Compound & System & Method & Remark & Result \\
\hline
N on O's site in amorphous InGaZnO4 of low density (5.53 g/cm³) & at an O site originally bonded to Zn at 2.07 Å, In at 2.09 Å, In at 2.15 Å, Zn at 2.17 Å & DD-PBE0 & a learned potential made the glass; not checked against measurements, and a related check on crystals missed; one site in one model & transition level ε(+/-) measured down from the CBM 1.36 eV; transition level ε(+/-) measured from the VBM 2.18 eV \\
alpha-cristobalite SiO2 (101) surface carrying 4.9 × 10¹⁴ single silanols/cm² & band of the Si-O stretch of O bonded to Hf and Si (mixed with the Hf-O stretch of O bonded to Hf and Si; one mode per cell) at the reacting site after the step O-HfCl3* + H2O → O-HfCl2(OH)* + HCl (earlier: HfCl4 binds at O-H and loses Cl as HCl), cell area 1.6 nm² & rev-vdW-DF2 & the product may have lower forms & average length of the stretching bonds 1.634 Å \\